First-principles data

Task: estimate the PBEsol result for ZnBeTe2 (space group P-4m2).
Answer: formation enthalpy -0.36 eV atom⁻¹

Q: What does vdW-DF2 give for YPdAg4 (space group F-43m)?
A: The volume per atom is 21.2 Å³ per atom.